compound & system & method & shortest hydrogen bond (O-H···N, from the surface's H to the acceptor) [Å] & largest change in C-N bond length on adsorption [Å] & largest change in C-H bond length on adsorption [Å] & largest change in N-H bond length on adsorption [Å] \\
\hline
MeNH2 adsorbed on α-cristobalite SiO2(101) with 4.9 single silanols per nm² & coverage 0.61 per nm², intact & r²SCAN+rVV10 & 1.52 & 0.012 & -0.009 & 0.006 \\